DFT results

With PET-MAD-S 1.6 (machine-learned potential), we obtain for LaSi2Al2 (I4/mmm, #139) a formation energy from the elements of -0.4 eV atom⁻¹.